| Crystal | Symmetry | Case | Method | Remark | Result |
|---|---|---|---|---|---|
| the reaction AlCl3* → AlCl2* + Cl* on Al-terminated Al3Ta(110) precovered with 8.6 CH3O per nm² | - | 1.4 nm² cell | rev-vdW-DF2 | this method missed its lab check on clean surfaces' barriers; the saddle has no imaginary mode on a rigid slab; the surface itself rearranges; counts from the reactant's rearranged layer; the top may be too high, as its layer is in a higher form than the reactant's | energy of the transition state relative to the gas-phase reactant 0.99 eV |
| am-HfO$_2$ with a surface OH concentration of 6.7 per nm² | - | Si atom (bonded to 2 Cl, and to O of the surface) of intact adsorbed SiCl2, at a coverage of 0.84/nm² | r²SCAN ΔSCF on r²SCAN+rVV10 geometries | not checked against measurements; one small patch, and a learned potential made the glass; a bond of the surface opens | core-level Si 2p3/2 binding-energy shift (relative to Si bonded to 2 Cl in gaseous SiCl2) -3.93 eV; initial-state part of the Si 2p3/2 shift (relative to Si bonded to 2 Cl in gaseous SiCl2) -2.29 eV; final-state (screening) part of the Si 2p3/2 shift (relative to Si bonded to 2 Cl in gaseous SiCl2) -1.64 eV |
| Si$_{0.5}$Ge$_{0.5}$(100) p(2×2) buckled-dimer surface with 6.5 Cl atoms nm⁻² adsorbed on the initially clean surface | - | removal of one surface atom as GeCl(g), 1.23 nm² surface cell | r²SCAN+rVV10 | not checked against measurements; an upper bound; one random arrangement of the alloy | removal energy (at the easiest site found, with any ligands taken from the surface) 5.09 eV |
| theta-Al$_2$O$_3$ | C2/m | Mg–F defect pair (MgAl–FO), charge -1, spin 1/2, on the O site with 3 Al at a mean 1.83 Å and the Al site with 6 O at a mean 1.93 Å, about C1 symmetry, nucleus: O with 2 Al at 1.74 to 1.79 Å and 1 Mg at 1.99 Å, 3.46 Å from the atom with the most spin | r²SCAN on HSE06 geometries | this charge is never the stable one | quadrupole coupling eQVzz/h of ¹⁷O -1.98 MHz; net spin on the atom (in its Voronoi cell) 0.054 electrons |
| gas-phase reaction (MeCp)Rh(1,3-chd) + CH$_3$CH$_2$OH → Rh(CH$_3$CH$_2$O)(1,3-chd) + MeCpH | - | MeCpH: 1-methylcyclopentadiene, chd: 1,3-cyclohexadiene | transition-state theory with Eckart tunneling on PW6B95-D3(BJ)//ωB97X-D3(BJ) | the same calculation in ωB97M-V missed its lab check on rates | log10 of the rate constant in cm³ molecule⁻¹ s⁻¹ (100 °C, high-pressure limit) -34.5; log10 of the rate constant in cm³ molecule⁻¹ s⁻¹ (200 °C, high-pressure limit) -30.5; log10 of the rate constant in cm³ molecule⁻¹ s⁻¹ (300 °C, high-pressure limit) -27.8; log10 of the rate constant in cm³ molecule⁻¹ s⁻¹ (400 °C, high-pressure limit) -25.9 |
| dissociation of adsorbed CH$_3$CH$_2$OH into adsorbed CH$_3$CHOH and H on PF$_3$-precovered Rh(111) (3.0 PF$_3$ per nm²) | - | surface cell area 1.01 nm² | harmonic transition-state theory on r²SCAN+rVV10//rev-vdW-DF2 | the same calculation in rev-vdW-DF2 missed its lab check on clean surfaces' barriers; any barrier to entering the layer is left out; the slab's lower magnetic state isn't used | log10 of the reaction probability per collision from the gas (300 °C, if the layer doesn't block it) -0.1 |
| hydroxylated h-La$_2$O$_3$(0001) with 10.0 OH/nm² | - | reaction O-H* + Ta(NMe2)5 → O-Ta(NMe2)4* + HNMe2 (first ligand exchange), 1.20 nm² surface cell | transition-state theory on ωB97M-V//r²SCAN+rVV10 | r2SCAN+rVV10 missed its lab check on barriers | log10 of the rate constant of crossing the barrier in s⁻¹ (from the adsorbed state, 100 °C) 9.4; log10 of the rate constant of crossing the barrier in s⁻¹ (from the adsorbed state, 200 °C) 10.1; log10 of the rate constant of crossing the barrier in s⁻¹ (from the adsorbed state, 300 °C) 10.6; log10 of the rate constant of crossing the barrier in s⁻¹ (from the adsorbed state, 400 °C) 10.9 |
| loss of I from SiH$_2$I$_2$* giving SiH$_2$I* + I* on Si-terminated MnP-type RhSi(011), axes b < a < c, pre-dosed with 12.6 Si per nm² | - | surface cell area 1.58 nm² | harmonic transition-state theory on optB88-vdW//rev-vdW-DF2 | the same calculation in rev-vdW-DF2 missed its lab check on clean surfaces' barriers; the search may have missed a lower arrangement of the layer | log10 of the forward rate constant in s⁻¹ (200 °C) 9.3; log10 of the forward rate constant in s⁻¹ (300 °C) 9.8; log10 of the forward rate constant in s⁻¹ (400 °C) 10.2; log10 of the backward rate constant in s⁻¹ (300 °C, per site at unit coverages) 1.3; log10 of the reaction probability per collision from the gas (300 °C) -0.8 |
| low-density amorphous InGaZnO$_4$ (4.75 g/cm³) | - | O atom (of a hydroxyl; neighbours Ga at 2.05 Å (which has 5 O), Zn at 2.15 Å (4 O), In at 2.33 Å (5 O); H at 0.972 Å; 0.97 Å from the defect) at interstitial H (charge +1; as a hydroxyl; nearest metals Ga at 2.4 Å, Zn at 2.6 Å, In at 2.7 Å, Ga at 3.2 Å and Zn at 3.3 Å), 1 eV broadening, energies calibrated against the measured ZnO peak | r²SCAN with half a core hole | such values missed their lab check; a learned potential made the glass; includes a lasting rearrangement of the glass | onset of the O K-edge absorption (where the cross-section reaches 0.25 Mb) 533.61 eV; centroid of the O K-edge absorption (over 528 to 548 eV) 539.83 eV; peak energy of the O K-edge absorption (1st of 3 peaks) 537.0 eV; peak energy of the O K-edge absorption (2nd of 3 peaks) 539.0 eV; peak energy of the O K-edge absorption (3rd of 3 peaks) 544.1 eV |
| protonolysis reaction Ti(CH$_3$)Cl$_3$ + HN(CH$_3$)$_2$ → Ti(N(CH$_3$)$_2$)Cl$_3$ + CH$_4$ in the gas phase | - | - | PW6B95-D3(BJ)//ωB97X-D3(BJ) | the same calculation in ωB97M-V missed its lab check on activation energies | activation enthalpy at 298 K (from separated reactants, singlet path) 52.3 kJ/mol |
| C substituting for O, with F added, near the a-Al$_2$O$_3$/a-InGaZnO$_4$ interface | - | at a depth of 1.2 Å in amorphous InGaZnO$_4$ from interface 1 | r2SCAN meta-GGA | one site in one model; includes a wider rearrangement of the stack; not checked against measurements | binding energy (positive if bound) relative to a free F atom (charge +4 before and after) 2.45 eV |
| TiB$_2$ | P6/mmm | Pt dissolved, chemical potentials bounded by the elemental phases or spontaneous vacancy formation, competing compounds not considered | PBEsol on r²SCAN geometries | not checked against measurements; may not be converged with the cell's size; this route is in doubt | equilibrium activation energy of diffusion as an interstitial, from its most stable site (Ti-rich) 8.02 eV; equilibrium activation energy of diffusion as an interstitial, from its most stable site (B-rich) 9.50 eV |
| anatase TiO$_2$(001) after O-to-Cl exchange of 5.5 O atoms/nm² (2 Cl per O removed), starting from the clean surface | - | reaction O(surface) + Cl2(g) → 2 Cl(surface) + 1/2 O2(g), 1.28 nm² surface cell | HSE06//r²SCAN+rVV10 | not checked against measurements; a rebuilt layer, which a real surface needn't reach; the starting surface has a lower form | mean reaction energy (from zero up to this coverage) -0.35 eV |
| solid Cu2(C10H21N2)2 (C10H21N2 has SMILES CCC(C)N=C(C)[N-]C(C)CC) | - | ordered model of a disordered molecular solid, C2/c symmetry, primitive-cell Z = 2 | r²SCAN+rVV10//rev-vdW-DF2 | the same calculation in rev-vdW-DF2 missed its lab check on differences between like compounds; melting and decomposition are ignored; the crystal's structure is less sure, from a coarse mesh; a very soft mode may overstate the entropy and pressure | log10 of the vapor pressure in Pa (125 °C) -0.7 |
| surface reaction (CH3)2NNH2* → CH3N(CH2)NH2* + H* over Mo(110) in the presence of 2.3 adsorbed acac groups per nm² | - | 1.75 nm² cell, acac: acetylacetonate | r²SCAN+rVV10//rev-vdW-DF2 | the same calculation in rev-vdW-DF2 missed its lab check on clean surfaces' barriers; the layer has a lower arrangement that the search missed | activation barrier from the adsorbed reactant 0.51 eV |
| α-cristobalite SiO$_2$(101), 4.9 nm⁻² F, + 4.9 nm⁻² HF | - | recoil ejection of H from the surface, kick along the outward normal to the H atom and not to its ligands, which has 1 H-F bond to the surface or its ligands and lies 1.16 Å below the highest atom, 1.63 nm² cell at 0 K, one trajectory after a recoil of 7.445 eV | r²SCAN molecular dynamics | - | angle of its flight from the normal (as the H comes clear) 72 degrees; kinetic energy of its lateral motion (as the H comes clear) 0.55 eV; kinetic energy of the slab (as the H comes clear) 0.34 eV; largest displacement in the slab (as the H comes clear) 0.45 Å |
| Ru(acac)3(ad) → Ru(CH$_3$C(O)CHC(CH$_2$)O)(acac)2(ad) + H(ad) at the ruthenium (10$\bar{1}$1) surface | - | acac: acetylacetonate | RPBE//rev-vdW-DF2 | close to its periodic image, so may depend on the cell's size | activation barrier from the adsorbed reactant 0.13 eV; energy of the transition state relative to the gas-phase reactant -0.63 eV |
| diamond-cubic Ge | Fd$\bar{3}$m | N–Al defect pair (NGe–AlGe), at the measured lattice, charge -1, spin 1/2, about Cs symmetry, nucleus: Ge with 4 Ge at 2.45 Å, 4.06 Å from the atom with the most spin | HSE06 hybrid DFT | this charge is never the stable one; the isotropic part lacks core polarization | isotropic ⁷³Ge hyperfine coupling a -15.7 MHz; axial ⁷³Ge hyperfine coupling b (A∥ = a + 2b) -1.64 MHz |
| In-Ga-O in the amorphous phase (In:Ga at. ratio 1:2) | - | O atom (neighbours Ga at 1.84 Å (which has 4 O), In at 2.07 Å (5 O), In at 2.16 Å (6 O)), no defects, quench #7, broadening = 1 eV, energy calibrated to expt. ZnO peak | LAK with a full core hole on r²SCAN geometries | not checked against measurements; a learned potential made the glass | peak cross-section of the O K-edge absorption (1st of 3 peaks) 0.96 Mb; peak cross-section of the O K-edge absorption (2nd of 3 peaks) 0.83 Mb; peak cross-section of the O K-edge absorption (3rd of 3 peaks) 0.67 Mb |
| amorphous multicomponent oxide with In, Ga and Zn cations in a mole ratio of 1:4:1 | - | Ga atom (with a share of the trapped electrons; neighbours O at 1.85, 1.87 and 1.92 Å; nearest metal In at 2.67 Å; 1.46 Å from the defect) at an O vacancy holding one H (charge -1; as H on metal; the missing O was bonded to 1 In, 1 Ga and 1 Zn; nearest metals Ga at 1.5 Å, In at 1.8 Å, Zn at 2.3 Å, In at 3.4 Å and Ga at 3.6 Å) | LAK ΔSCF on r²SCAN geometries | not checked against measurements; a learned potential made the glass; metals trap two of the electrons, and in HSE06 such forms are almost never as stable as charge +1; without the cell's charged background, about 0.2 eV higher per unit of positive charge | core-level Ga 2p binding-energy shift (relative to its element's mean in the defect-free film) -0.87 eV |
| diamond cubic Si | - | C–Bi defect pair (CSi–BiSi), global-minimum configuration found for each charge state | DD-r²SCAN | - | relaxation volume (charge +1, Fermi level at the valence band top) -7.3 Å³; relaxation volume (charge +1, Fermi level at the conduction band bottom) -10.0 Å³; slope of the formation energy with tensile biaxial strain in the (001) plane (charge +1, Fermi level at the valence band top) 57 meV/%; slope of the formation energy with tensile strain under uniaxial stress along [110] (charge +1, Fermi level at the valence band top, minimum over orientations) 17 meV/%; slope of the formation energy with tensile strain under uniaxial stress along [110] (charge +1, Fermi level at the valence band top, maximum over orientations) 36 meV/% |
| V monomer on Pt(111) | - | - | r²SCAN+rVV10 | functionals disagree on its spin | distance to the nearest Pt atom (at the easiest hop's saddle) 2.27 Å; height above the clean surface's outermost atom (at the easiest hop's saddle) 1.65 Å; Bader charge (at the easiest hop's saddle) 1.19 e; magnitude of its Hirshfeld spin moment (at the easiest hop's saddle) 1.84 μB |
| Sb_Si substitutional defect at the coincidence-site interface of B20-type CoSi(001) and N-terminated TiN(111) | - | one solute per 1.15 nm² of interface, lattice-matched at 6:15 surface cells with a 0° twist, mismatch strain of 1.5% and -2.4% taken up by TiN | RPBE | not checked against measurements; an idealized interface, with no sites tried inside the TiN; the host has moments that may be an artifact; the interface was relaxed in a higher electronic state | segregation energy from a substitutional site in bulk CoSi (negative if bound) (most stable site) -1.49 eV |
| α-GaN | - | H–As defect pair (H$_{i}$–As$_{N}$), charge 0, spin 1/2, about Cs symmetry, nucleus: As with 4 Ga at 2.27 to 2.30 Å, part of the defect, 3.21 Å from the atom with the most spin | HSE06 hybrid DFT | this charge is never the stable one; the sign means little, as η is near 1 | quadrupole coupling eQVzz/h of ⁷⁵As 14.6 MHz; field-gradient asymmetry η 0.94 |